Relaxed structures from a DFT study of iPrOH adsorbed on bare Ni(111)

They can include metastable forms and reference structures, such as a clean host or a free molecule. Learned potentials proposed many of the starting structures, and made any amorphous part.

A slab (C3H8Ni64O, net moment 50.2 μB), relaxed in r2SCAN+rVV10 with the first 32 atoms held:
76
Lattice="9.8011 0 0 -4.9006 8.488 0 0 0 27" pbc="T T F"
Ni 0 1.415 5
Ni 2.45 1.415 5
Ni 4.901 1.415 5
Ni 7.351 1.415 5
Ni -1.225 3.537 5
Ni 1.225 3.537 5
Ni 3.675 3.537 5
Ni 6.126 3.537 5
Ni -2.45 5.659 5
Ni 0 5.659 5
Ni 2.45 5.659 5
Ni 4.901 5.659 5
Ni -3.675 7.781 5
Ni -1.225 7.781 5
Ni 1.225 7.781 5
Ni 3.675 7.781 5
Ni 1.225 0.707 7.001
Ni 3.675 0.707 7.001
Ni 6.126 0.707 7.001
Ni 8.576 0.707 7.001
Ni 0 2.829 7.001
Ni 2.45 2.829 7.001
Ni 4.901 2.829 7.001
Ni 7.351 2.829 7.001
Ni -1.225 4.951 7.001
Ni 1.225 4.951 7.001
Ni 3.675 4.951 7.001
Ni 6.126 4.951 7.001
Ni -2.45 7.073 7.001
Ni 0 7.073 7.001
Ni 2.45 7.073 7.001
Ni 4.901 7.073 7.001
Ni -1.214 2.114 8.989
Ni 1.239 2.113 8.99
Ni 3.689 2.112 8.991
Ni 6.138 2.112 8.988
Ni -2.436 4.237 8.987
Ni 0.01 4.237 8.985
Ni 2.463 4.237 8.992
Ni 4.913 4.236 8.989
Ni -3.661 6.359 8.989
Ni -1.212 6.369 9.012
Ni 1.236 6.36 8.984
Ni 3.687 6.358 8.99
Ni -4.887 8.481 8.988
Ni -2.427 8.475 9.015
Ni 0.004 8.474 9.014
Ni 2.462 8.483 8.981
Ni 0.017 1.406 10.973
Ni 2.463 1.42 10.971
Ni 4.928 1.417 10.97
Ni 7.371 1.402 10.975
Ni -1.204 3.524 10.974
Ni 1.245 3.525 10.979
Ni 3.695 3.528 10.978
Ni 6.145 3.523 10.977
Ni -2.442 5.628 10.964
Ni 0.037 5.63 10.956
Ni 2.472 5.646 10.98
Ni 4.914 5.644 10.974
Ni -3.677 7.769 10.964
Ni 1.268 7.765 10.953
Ni 3.693 7.768 10.975
Ni -1.209 7.769 11.105
O -1.079 7.693 13.189
H -2.239 5.972 13.277
H -0.168 7.372 13.269
H -3.646 8.025 13.425
C -1.953 6.801 13.949
C -3.176 7.598 14.32
H -0.32 5.676 14.798
H -3.912 6.955 14.805
H -2.913 8.419 14.99
C -1.192 6.246 15.13
H -1.831 5.572 15.702
H -0.861 7.053 15.789

A slab (C3H8Ni64O, net moment 50.1 μB), relaxed in r2SCAN+rVV10 with the first 32 atoms held:
76
Lattice="9.8011 0 0 -4.9006 8.488 0 0 0 27" pbc="T T F"
Ni 0 1.415 5
Ni 2.45 1.415 5
Ni 4.901 1.415 5
Ni 7.351 1.415 5
Ni -1.225 3.537 5
Ni 1.225 3.537 5
Ni 3.675 3.537 5
Ni 6.126 3.537 5
Ni -2.45 5.659 5
Ni 0 5.659 5
Ni 2.45 5.659 5
Ni 4.901 5.659 5
Ni -3.675 7.781 5
Ni -1.225 7.781 5
Ni 1.225 7.781 5
Ni 3.675 7.781 5
Ni 1.225 0.707 7.001
Ni 3.675 0.707 7.001
Ni 6.126 0.707 7.001
Ni 8.576 0.707 7.001
Ni 0 2.829 7.001
Ni 2.45 2.829 7.001
Ni 4.901 2.829 7.001
Ni 7.351 2.829 7.001
Ni -1.225 4.951 7.001
Ni 1.225 4.951 7.001
Ni 3.675 4.951 7.001
Ni 6.126 4.951 7.001
Ni -2.45 7.073 7.001
Ni 0 7.073 7.001
Ni 2.45 7.073 7.001
Ni 4.901 7.073 7.001
Ni -1.21 2.116 8.989
Ni 1.236 2.114 8.987
Ni 3.688 2.114 8.991
Ni 6.138 2.114 8.992
Ni -2.435 4.237 8.989
Ni 0.014 4.247 9.013
Ni 2.462 4.237 8.988
Ni 4.913 4.237 8.991
Ni -3.662 6.36 8.985
Ni -1.203 6.353 9.012
Ni 1.229 6.352 9.014
Ni 3.687 6.36 8.987
Ni -4.887 8.48 8.989
Ni -2.438 8.478 8.987
Ni 0.013 8.478 8.988
Ni 2.463 8.478 8.987
Ni 0.02 1.4 10.975
Ni 2.471 1.4 10.978
Ni 4.92 1.406 10.976
Ni 7.371 1.403 10.978
Ni -1.217 3.51 10.968
Ni 1.259 3.506 10.961
Ni 3.7 3.522 10.977
Ni 6.143 3.524 10.978
Ni -2.452 5.646 10.959
Ni 2.493 5.644 10.961
Ni 4.922 5.647 10.977
Ni -3.656 7.768 10.976
Ni -1.214 7.785 10.964
Ni 1.252 7.787 10.964
Ni 3.698 7.769 10.973
Ni 0.022 5.648 11.098
O -0.038 5.528 13.152
H 1.966 5.527 13.392
H -0.81 6.006 13.485
H 1.197 7.872 13.556
C 1.105 5.768 14.029
C 1.157 7.221 14.437
H 0.978 3.773 14.819
H 2.046 7.415 15.04
H 0.277 7.492 15.029
C 1.036 4.798 15.187
H 1.925 4.895 15.812
H 0.158 4.997 15.808

A slab (C3H8Ni64O, net moment 50.1 μB), relaxed in r2SCAN+rVV10 with the first 32 atoms held:
76
Lattice="9.8011 0 0 -4.9006 8.488 0 0 0 27" pbc="T T F"
Ni 0 1.415 5
Ni 2.45 1.415 5
Ni 4.901 1.415 5
Ni 7.351 1.415 5
Ni -1.225 3.537 5
Ni 1.225 3.537 5
Ni 3.675 3.537 5
Ni 6.126 3.537 5
Ni -2.45 5.659 5
Ni 0 5.659 5
Ni 2.45 5.659 5
Ni 4.901 5.659 5
Ni -3.675 7.781 5
Ni -1.225 7.781 5
Ni 1.225 7.781 5
Ni 3.675 7.781 5
Ni 1.225 0.707 7.001
Ni 3.675 0.707 7.001
Ni 6.126 0.707 7.001
Ni 8.576 0.707 7.001
Ni 0 2.829 7.001
Ni 2.45 2.829 7.001
Ni 4.901 2.829 7.001
Ni 7.351 2.829 7.001
Ni -1.225 4.951 7.001
Ni 1.225 4.951 7.001
Ni 3.675 4.951 7.001
Ni 6.126 4.951 7.001
Ni -2.45 7.073 7.001
Ni 0 7.073 7.001
Ni 2.45 7.073 7.001
Ni 4.901 7.073 7.001
Ni -1.211 2.116 8.988
Ni 1.239 2.125 9.013
Ni 3.687 2.116 8.988
Ni 6.138 2.115 8.991
Ni -2.436 4.237 8.986
Ni 0.022 4.231 9.012
Ni 2.454 4.23 9.013
Ni 4.912 4.238 8.987
Ni -3.662 6.358 8.989
Ni -1.214 6.357 8.985
Ni 1.238 6.356 8.989
Ni 3.688 6.355 8.989
Ni -4.886 8.481 8.987
Ni -2.44 8.481 8.987
Ni 0.012 8.48 8.991
Ni 2.463 8.481 8.992
Ni 0.007 1.387 10.963
Ni 2.483 1.385 10.961
Ni 4.925 1.4 10.977
Ni 7.367 1.402 10.976
Ni -1.224 3.525 10.964
Ni 3.718 3.522 10.962
Ni 6.148 3.525 10.978
Ni -2.431 5.647 10.976
Ni 4.922 5.648 10.975
Ni 0.009 5.666 10.959
Ni 2.477 5.664 10.968
Ni -3.655 7.766 10.973
Ni -1.205 7.767 10.977
Ni 1.244 7.772 10.978
Ni 3.695 7.768 10.977
Ni 1.244 3.523 11.098
O 1.318 3.626 13.153
H 2.292 1.873 13.388
H -0.133 1.403 13.532
H 0.528 4.071 13.489
C 1.657 2.504 14.025
C 0.41 1.749 14.418
H 3.334 3.578 14.834
H 0.669 0.875 15.018
H -0.259 2.383 15.01
C 2.464 3.027 15.192
H 2.806 2.197 15.814
H 1.859 3.692 15.814

A slab (C3H8Ni64O, net moment 50.1 μB), relaxed in r2SCAN+rVV10 with the first 32 atoms held:
76
Lattice="9.8011 0 0 -4.9006 8.488 0 0 0 27" pbc="T T F"
Ni 0 1.415 5
Ni 2.45 1.415 5
Ni 4.901 1.415 5
Ni 7.351 1.415 5
Ni -1.225 3.537 5
Ni 1.225 3.537 5
Ni 3.675 3.537 5
Ni 6.126 3.537 5
Ni -2.45 5.659 5
Ni 0 5.659 5
Ni 2.45 5.659 5
Ni 4.901 5.659 5
Ni -3.675 7.781 5
Ni -1.225 7.781 5
Ni 1.225 7.781 5
Ni 3.675 7.781 5
Ni 1.225 0.707 7.001
Ni 3.675 0.707 7.001
Ni 6.126 0.707 7.001
Ni 8.576 0.707 7.001
Ni 0 2.829 7.001
Ni 2.45 2.829 7.001
Ni 4.901 2.829 7.001
Ni 7.351 2.829 7.001
Ni -1.225 4.951 7.001
Ni 1.225 4.951 7.001
Ni 3.675 4.951 7.001
Ni 6.126 4.951 7.001
Ni -2.45 7.073 7.001
Ni 0 7.073 7.001
Ni 2.45 7.073 7.001
Ni 4.901 7.073 7.001
Ni -1.21 2.117 8.989
Ni 1.236 2.117 8.991
Ni 3.688 2.115 8.99
Ni 6.138 2.115 8.992
Ni -2.436 4.239 8.988
Ni 0.014 4.249 9.017
Ni 2.462 4.238 8.989
Ni 4.914 4.238 8.988
Ni -3.661 6.36 8.985
Ni -1.203 6.354 9.011
Ni 1.229 6.351 9.015
Ni 3.687 6.36 8.988
Ni -4.887 8.48 8.988
Ni -2.44 8.48 8.98
Ni 0.014 8.478 8.985
Ni 2.463 8.478 8.988
Ni -1.217 7.792 10.947
Ni 0.02 1.399 10.973
Ni 2.472 1.401 10.974
Ni 4.921 1.405 10.977
Ni 7.371 1.403 10.977
Ni -1.216 3.511 10.969
Ni 1.257 3.51 10.97
Ni 3.704 3.522 10.972
Ni 6.142 3.524 10.974
Ni -2.448 5.65 10.961
Ni 2.493 5.647 10.963
Ni 4.924 5.648 10.977
Ni -3.654 7.771 10.976
Ni 1.252 7.787 10.967
Ni 3.698 7.771 10.975
Ni 0.023 5.642 11.111
O -0.007 5.926 13.189
H 1.283 3.54 13.334
H -0.781 6.501 13.279
H -1.224 3.463 13.424
H 2.165 4.87 14.112
C 1.304 4.206 14.208
C -1.215 4.112 14.309
H -2.133 4.704 14.304
C 0.018 4.987 14.308
H 1.432 3.58 15.093
H -1.222 3.47 15.194
H 0.038 5.611 15.21

A slab (C3H8Ni64O, net moment 50.1 μB), relaxed in r2SCAN+rVV10 with the first 32 atoms held:
76
Lattice="9.8011 0 0 -4.9006 8.488 0 0 0 27" pbc="T T F"
Ni 0 1.415 5
Ni 2.45 1.415 5
Ni 4.901 1.415 5
Ni 7.351 1.415 5
Ni -1.225 3.537 5
Ni 1.225 3.537 5
Ni 3.675 3.537 5
Ni 6.126 3.537 5
Ni -2.45 5.659 5
Ni 0 5.659 5
Ni 2.45 5.659 5
Ni 4.901 5.659 5
Ni -3.675 7.781 5
Ni -1.225 7.781 5
Ni 1.225 7.781 5
Ni 3.675 7.781 5
Ni 1.225 0.707 7.001
Ni 3.675 0.707 7.001
Ni 6.126 0.707 7.001
Ni 8.576 0.707 7.001
Ni 0 2.829 7.001
Ni 2.45 2.829 7.001
Ni 4.901 2.829 7.001
Ni 7.351 2.829 7.001
Ni -1.225 4.951 7.001
Ni 1.225 4.951 7.001
Ni 3.675 4.951 7.001
Ni 6.126 4.951 7.001
Ni -2.45 7.073 7.001
Ni 0 7.073 7.001
Ni 2.45 7.073 7.001
Ni 4.901 7.073 7.001
Ni -1.212 2.114 8.992
Ni 1.24 2.115 8.984
Ni 3.688 2.125 9.013
Ni 6.136 2.115 8.992
Ni -2.44 4.237 8.99
Ni 0.014 4.238 8.985
Ni 2.471 4.232 9.011
Ni 4.903 4.229 9.016
Ni -3.662 6.357 8.988
Ni -1.212 6.359 8.989
Ni 1.237 6.357 8.988
Ni 3.688 6.357 8.99
Ni -4.888 8.481 8.99
Ni -2.435 8.48 8.981
Ni 0.01 8.482 8.988
Ni 2.462 8.48 8.99
Ni 0.019 1.402 10.979
Ni 2.455 1.385 10.953
Ni 4.928 1.389 10.971
Ni 7.374 1.401 10.978
Ni -1.205 3.525 10.979
Ni 1.222 3.518 10.956
Ni 6.164 3.523 10.971
Ni -2.427 5.648 10.974
Ni 0.018 5.646 10.974
Ni 2.46 5.666 10.964
Ni 4.931 5.665 10.964
Ni -3.655 7.771 10.975
Ni -1.206 7.768 10.974
Ni 1.243 7.77 10.977
Ni 3.695 7.775 10.974
Ni 3.697 3.528 11.104
O 3.569 3.452 13.189
H 2.854 2.801 13.269
H 2.612 5.294 13.267
H 5.087 5.544 13.445
C 3.195 4.645 13.946
C 4.477 5.337 14.332
H 1.414 3.75 14.771
H 4.257 6.291 14.814
H 5.062 4.713 15.011
C 2.328 4.241 15.116
H 2.035 5.124 15.685
H 2.869 3.563 15.78

A slab (C3H8Ni64O, net moment 39.6 μB), relaxed in rev-vdW-DF2 with the first 32 atoms held:
76
Lattice="9.8913 0 0 -4.9457 8.5661 0 0 0 27.2484" pbc="T T F"
Ni 0 1.428 5.046
Ni 2.472 1.428 5.046
Ni 4.946 1.428 5.046
Ni 7.419 1.428 5.046
Ni -1.236 3.57 5.046
Ni 1.236 3.57 5.046
Ni 3.709 3.57 5.046
Ni 6.182 3.57 5.046
Ni -2.473 5.711 5.046
Ni 0 5.711 5.046
Ni 2.473 5.711 5.046
Ni 4.946 5.711 5.046
Ni -3.709 7.853 5.046
Ni -1.236 7.853 5.046
Ni 1.236 7.853 5.046
Ni 3.709 7.853 5.046
Ni 1.236 0.714 7.065
Ni 3.709 0.714 7.065
Ni 6.182 0.714 7.065
Ni 8.655 0.714 7.065
Ni 0 2.855 7.065
Ni 2.472 2.855 7.065
Ni 4.946 2.855 7.065
Ni 7.419 2.855 7.065
Ni -1.236 4.997 7.065
Ni 1.236 4.997 7.065
Ni 3.709 4.997 7.065
Ni 6.182 4.997 7.065
Ni -2.473 7.138 7.065
Ni 0 7.138 7.065
Ni 2.473 7.138 7.065
Ni 4.946 7.138 7.065
Ni 0.005 -0.001 9.073
Ni 7.423 0.001 9.069
Ni -1.233 2.139 9.076
Ni 1.241 2.137 9.076
Ni 3.713 2.139 9.076
Ni 6.186 2.137 9.075
Ni -2.467 4.28 9.072
Ni 0.002 4.28 9.072
Ni 2.476 4.281 9.079
Ni 4.95 4.28 9.078
Ni -3.706 6.422 9.073
Ni -1.233 6.434 9.099
Ni 1.24 6.422 9.071
Ni 3.712 6.422 9.078
Ni -2.457 8.558 9.104
Ni -0.006 8.558 9.099
Ni 0 1.428 11.074
Ni 2.468 1.444 11.067
Ni 4.955 1.44 11.066
Ni 7.423 1.425 11.075
Ni -1.233 3.567 11.075
Ni 1.238 3.568 11.077
Ni 3.712 3.571 11.077
Ni 6.186 3.566 11.077
Ni -2.481 5.692 11.059
Ni 0.019 5.694 11.057
Ni 2.478 5.708 11.08
Ni 4.944 5.706 11.074
Ni -3.728 7.85 11.061
Ni 1.262 7.846 11.054
Ni 3.71 7.851 11.075
Ni -1.241 7.852 11.203
H -0.139 7.487 13.35
O -1.065 7.804 13.294
H -2.196 6.057 13.483
H -3.655 8.083 13.572
C -1.911 6.923 14.117
C -3.144 7.718 14.481
H -0.221 5.873 14.983
H -3.853 7.083 15.031
H 2.067 0.022 15.101
C -1.107 6.441 15.308
H -1.721 5.771 15.928
H -0.783 7.29 15.929

A slab (C3H8Ni64O, net moment 39.7 μB), relaxed in vdW-DF2 with the first 32 atoms held:
76
Lattice="10.2343 0 0 -5.1172 8.8632 0 0 0 28.1934" pbc="T T F"
Ni 0 1.478 5.221
Ni 2.558 1.478 5.221
Ni 5.118 1.478 5.221
Ni 7.676 1.478 5.221
Ni -1.279 3.693 5.221
Ni 1.279 3.693 5.221
Ni 3.837 3.693 5.221
Ni 6.397 3.693 5.221
Ni -2.558 5.909 5.221
Ni 0 5.909 5.221
Ni 2.558 5.909 5.221
Ni 5.118 5.909 5.221
Ni -3.837 8.125 5.221
Ni -1.279 8.125 5.221
Ni 1.279 8.125 5.221
Ni 3.837 8.125 5.221
Ni 1.279 0.738 7.31
Ni 3.837 0.738 7.31
Ni 6.397 0.738 7.31
Ni 8.955 0.738 7.31
Ni 0 2.954 7.31
Ni 2.558 2.954 7.31
Ni 5.118 2.954 7.31
Ni 7.676 2.954 7.31
Ni -1.279 5.17 7.31
Ni 1.279 5.17 7.31
Ni 3.837 5.17 7.31
Ni 6.397 5.17 7.31
Ni -2.558 7.386 7.31
Ni 0 7.386 7.31
Ni 2.558 7.386 7.31
Ni 5.118 7.386 7.31
Ni 0.001 0.001 9.386
Ni 7.676 0.002 9.382
Ni -1.28 2.215 9.39
Ni 1.28 2.212 9.389
Ni 3.838 2.214 9.389
Ni 6.397 2.212 9.387
Ni -2.557 4.429 9.384
Ni -0.002 4.431 9.385
Ni 2.558 4.431 9.393
Ni 5.118 4.43 9.392
Ni -3.838 6.647 9.385
Ni 1.278 6.647 9.384
Ni 3.837 6.647 9.392
Ni -1.28 6.662 9.418
Ni -2.545 8.855 9.426
Ni -0.012 8.856 9.42
Ni 5.123 1.495 11.447
Ni -2.575 5.89 11.437
Ni 0.014 5.891 11.439
Ni -3.866 8.123 11.444
Ni 1.303 8.121 11.438
Ni -0.006 1.48 11.459
Ni 2.546 1.498 11.451
Ni 7.674 1.478 11.459
Ni -1.282 3.692 11.458
Ni 1.275 3.694 11.462
Ni 3.835 3.698 11.461
Ni 6.394 3.692 11.461
Ni 2.558 5.909 11.463
Ni 5.109 5.907 11.459
Ni 3.833 8.126 11.46
Ni -1.291 8.125 11.614
O -1.108 8.13 13.819
H -0.154 7.945 13.897
H -2.078 6.292 14.1
H -3.715 8.177 14.238
C -1.85 7.176 14.708
C -3.14 7.877 15.118
H -0.042 6.29 15.532
H -3.759 7.197 15.709
H -2.923 8.768 15.711
C -0.955 6.78 15.882
H -1.484 6.075 16.528
H -0.683 7.657 16.476
